DFT results

Calculations on Si substituted for Mo at the coincidence interface of tetragonal MoSi₂(110) and the O-terminated α-quartz SiO₂(0001) surface (one antisite atom per 1.59 nm², matched at 9:7 surface cells, rotated by 19°, SiO2 strained by 4.4% and 4%) with DFT (r2SCAN) (remark: this method missed its lab check; an idealized interface, with no sites tried inside the SiO2; the partner has distorted; the conductor would break within itself first; the fracture surfaces are metastable; the bare oxygen-rich face may have a lower form) yield a Rice–Wang strengthening energy per antisite atom on the MoSi₂ fracture surface (positive if strengthening, negative if embrittling) of -0.84 eV and a ΔW_sep per area (antisite on the MoSi₂ fracture surface) of -0.08 J/m2.
With DFT (r2SCAN), we obtain for Co in place of Si at the CoSi(001) (B20)/Ti(0001) coincidence interface (one antisite atom per 1.15 nm², matched at 6:15 surface cells, rotated by 0°, Ti strained by 3.4% and -0.5%) (remark: this method missed its lab check; an idealized interface, with no sites tried inside the Ti; the partner has distorted; r2SCAN probably overstates its magnetism; a lower structure may exist; the host has moments that may be an artifact; the interface was relaxed in a higher electronic state; the conductor would break within itself first) a per-antisite change in W_sep, Rice–Wang, antisite on the Ti fracture surface (embrittling if negative) of 1.16 eV and a change in the work of separation per area (antisite atom on the Ti fracture surface) of 0.16 J/m².